At the LDA level, antipolar orthorhombic (Pbca) ZrO2 with Ce on 12.5% of the cation sites, with the dopants filling adjacent cation planes in turn, normal to the polar phase's a axis (stress-free, Zr28Ce4O64 cell) (remark: not checked against measurements) shows an energy relative to the polar Pca21 phase of -8.0 meV per formula unit. According to r2SCAN, fluorine incorporated in place of oxygen in an amorphous oxide of In, Ga and Zn in the atomic ratio 3:1:1 (at an O site originally bonded to Zn at 1.91 Å, In at 2.02 Å, In at 2.03 Å, Fermi level at the conduction band minimum, against ½F2 and ½O2) (remark: a learned potential made the glass; not checked against measurements; one site in one model) has a formation energy (charge +1) of -1.34 eV. At the ωB97M-V/SMD//B3LYP-D4 level, the transition state in the aqueous cleavage of the Si-O bond of Si(CH3)3-OSiH3 (a cluster model of a low-k organosilicate) by HF with HCl (3 further explicit waters, etchant at 1 mol/L, its parts already together, direct path with no adduct; at this point: Si-F forms, Si-O breaks and 3 H transfers) shows a Si-O Wiberg bond order (bond to the leaving group) of 0.42, an intrinsic atomic orbital charge on the central Si of 1.53 e, an intrinsic atomic orbital charge on the leaving O of -0.85 e and a Si-F Wiberg bond order (forming bond) of 0.20. At the r2SCAN+rVV10 level, polar orthorhombic (Pca21) ZrO2 ((111) film at +3% biaxial strain, uniform polarization reversal with oxygen crossing the cation planes, through Pbcm) shows a volume per cation site (at the transition state) of 34.48 Å³ and a computed band gap (at the transition state) of 4.40 eV. At the HSE06 on r2SCAN+rVV10 geometries level, (La, H) co-doped rutile TiO2 (2 Ti-site La and 2 interstitial H in 8 f.u.) (lowest arrangement found, stress-free, space group P-1) (remark: not checked against measurements; the rutile cell is probably only metastable; the rutile cell is partly reconstructed) shows a computed band gap of 4.40 eV. At the one-shot HSE06 on r2SCAN+rVV10 orbitals and geometries level, a free-standing (111) slab of polar orthorhombic (Pca21) Hf0.5Zr0.5O2 with 5 cation layers (polar axis c, Hf and Zr in alternate planes, with 1 × (O replaced by 2 F) on each face per 45 Å² cell) (remark: not checked against measurements; the k-mesh can miss a band edge) shows an electron affinity (from the bulk band edge, polarization's positive face) of 2.40 eV and an electron affinity (from the bulk band edge, polarization's negative face) of 3.89 eV. At the B2GP-PLYP-D3(BJ)//ωB97X-D3(BJ) level, gaseous MoF2Cl3⁻ (triplet, anion of: trichlorodifluoromolybdenum) (remark: the singlet is spin-contaminated, so the true gap is probably about twice this) shows an electronic energy of the singlet relative to the triplet of 0.35 eV. According to dielectric-dependent range-separated hybrid r2SCAN, substitutional Ta on the Mo site with an adjacent H adatom in freestanding single-layer 2H-MoSe2 has a most stable charge with Fermi level in mid gap of 0.00 e, a highest stable charge of 0.00 e and a lowest stable charge of -1 e. According to r2SCAN with semicore states, an O atom (bonded to 4 In at 2.18 to 2.27 Å) in a-InGaZnO4 obtained at a quenching rate of 270 K ps⁻¹ (defect-free, quenched sample 3) (remark: such values missed their lab check; a learned potential made the glass) has a quadrupole coupling C_Q of ¹⁷O of -3.53 MHz. According to detailed balance with unit sticking on rev-vdW-DF2, atomic iodine adsorbed on the Si-terminated (210) surface of TiSi (b < c < a setting) (remark: this method missed its lab check on binding energies) has a log10 of the desorption rate constant in s⁻¹ (200 °C) of -14.7, a log10 of the desorption rate constant in s⁻¹ (300 °C) of -9.7 and a log10 of the desorption rate constant in s⁻¹ (400 °C) of -6.2. According to HSE06, a Zn-vacancy complex (V_Si–Zn_Si) in Si (elemental silicon) (charge -2, spin 1, about C3v symmetry, nucleus: Si with 4 Si at 2.35 to 2.37 Å, 2.37 Å from the atom with the most spin, mean of 6 alike) (remark: rough, as it's sensitive to the k-mesh; the isotropic part lacks core polarization) has a principal ²⁹Si hyperfine value (smallest in size) of -5.69 MHz, a principal ²⁹Si hyperfine value (middle in size) of -6.44 MHz and a principal ²⁹Si hyperfine value (largest in size) of -12.4 MHz. At the r2SCAN+rVV10 on rev-vdW-DF2 geometries level, one Ni atom on suspended single-layer 1H-TaS2 with two vertically aligned S vacancies, one per face (remark: not checked against measurements; noisy, as this method makes the sheet falsely magnetic) shows a barrier to pass through the sheet from where it lands of 0.81 eV. According to r2SCAN-D4//ωB97X-D3(BJ), the splitting of a free CHFBr2 molecule into neutral CHBr2 and F fragments (remark: not checked against measurements) has a bond dissociation energy at 0 K of 4.48 eV. At the PBEsol + non-self-consistent spin-orbit coupling on rescaled r2SCAN geometries level, a free-standing (0001) slab, 1.75 nm thick, of MoP (molybdenum monophosphide) in P-6m2, no. 187 (11 atomic layers, both faces Mo-terminated, with 5.5 H atoms/nm² adsorbed in an ordered layer on the top face, 300 K, current along [1-100]) (remark: not checked against measurements) shows a ballistic conductance per width of 13.4 G₀/nm, a ballistic conductance per cross-sectional area of 0.596 ×10¹⁵ S/m², a ratio to the bulk's ballistic conductance per area of 0.963, a ratio to the bulk's conductivity (at the same constant relaxation time) of 0.581 and a ratio to the clean film's ballistic conductance (along the same crystal direction) of 0.960. According to a collision-limit estimate on ωB97M(2)//PBE0-D3(BJ), the gas-phase reaction TiF2 → TiF + F (remark: not checked against measurements) has a log10 of an upper bound on the high-pressure rate constant in s⁻¹ (200 °C) of -52.4, a log10 of an upper bound on the high-pressure rate constant in s⁻¹ (300 °C) of -40.4 and a log10 of an upper bound on the high-pressure rate constant in s⁻¹ (400 °C) of -32.0. At the ωB97M-V//ωB97X-D3(BJ) level, the gas-phase reaction CoOCl2⁻ → CoCl2⁻ + O (remark: not checked against measurements; unsure, as CCSD(T) disagrees; the double hybrid and the other functionals disagree) shows a dissociation energy at 0 K of 3.48 eV. At the CCSD(T)//PBE0-D3(BJ) level, the gas-phase reaction BMe2(NHEt) → BHMe2 + HN=CHMe (remark: not checked against measurements) shows an activation enthalpy at 298 K (one step) of 231.1 kJ/mol. According to transition-state theory on optB88-vdW//r2SCAN+rVV10, the reaction Mo(CO)6 → Mo(CO)5* + CO* at a full inhibitor layer of acetic acid (bound by AcOH → C2H3O2* + ½ H2; 7.4 per nm²) on bare W(110) (1.48 nm² cell, gas at 10 Pa) (remark: not checked against measurements; a structure isn't fully relaxed; from a constrained structure, not a true saddle; the inhibitors move aside, over an unknown barrier; with estimated vibrations) has a log10 of the rate constant of the reaction from the adsorbed state in s⁻¹ (250 °C) of -50.1. According to r2SCAN, the Ru-F pair (Ru on Cu's site and F on Cu's site) in Cu in Fm-3m (108-site supercell, 2.90 Å apart, on lattice sites 2.53 Å apart, sharing no host neighbours) (remark: this method missed its lab check on indium's pairs in Cu and Ag) has a binding energy (positive if they attract) of -0.157 eV. At the rev-vdW-DF2 level, TaH2* on Si-terminated TaSi2(10-12) (remark: the surface itself rearranges) shows a net Bader charge on the adsorbate of -0.07 e, a work function change on adsorption (one adsorbate per 1.53 nm²) of -0.27 eV and a highest harmonic wavenumber of the adsorbate of 1303 cm-1. According to HSE06 ΔSCF on r2SCAN geometries, an In atom (with a share of the trapped electrons; neighbours O at 2.03, 2.21, 2.52 and 2.55 Å; nearest metal Ga at 2.59 Å; 2.82 Å from the defect) at an O vacancy holding one H (charge -1; as H on metal; the missing O was bonded to 3 Ga; nearest metals Ga at 1.8 Å, Ga at 2.0 Å, Ga at 2.3 Å, In at 2.8 Å and Ga at 2.9 Å) in amorphous In-Ga-Zn oxide (In:Ga:Zn = 1:4:1) (remark: not checked against measurements; a learned potential made the glass; metals trap two of the electrons, and in HSE06 such forms are almost never as stable as charge +1; includes a lasting rearrangement of the glass; without the cell's charged background, about 0.2 eV higher per unit of positive charge) has a core-level In 3d binding-energy shift (relative to its element's mean in the defect-free film) of 0.08 eV. According to r2SCAN+rVV10, a C atom (in C9H24HfN3; bonded to 3 H and C; C-C 1.52 Å) of the adsorbed product of the step Hf(NEtMe)4 → Hf(NEtMe)3* + NEtMe* on HfO2(-111) (monoclinic, clean surface) (coverage 0.76 per nm²) (remark: the product may have lower forms) has a bond length C-H of 1.09 Å and a height above the adsorbate-free surface's top heavy atom of 1.6 Å. According to r2SCAN, the Σ27 (115)[1-10] symmetric tilt grain boundary in rock-salt TiN (remark: not checked against measurements) has a work of separation to the crystal's plain, relaxed faces of 1.94 J/m² and a work of cleaving the perfect crystal on the boundary's planes of 4.43 J/m². At the HISS level, Cr on Ga's site in beta-Ga2O3 in C2/m (on the Ga site with 4 O neighbours at a mean 1.84 Å, net spin 0 μB at charge +3 and 1 μB at charge +2) (remark: such values missed their lab check) shows an emission width at 0 K (electron capture at charge +3) of 0.60 eV.